When a scandium-for-indium substitution (ScIn) in InP (neutral charge state) is calculated with PBEsol, the radial distance R of the 4 nearest P atoms from Sc is 2.54 Å and the Sc–P stretching force constant for the 4 nearest P neighbors is 5.8 eV/Å².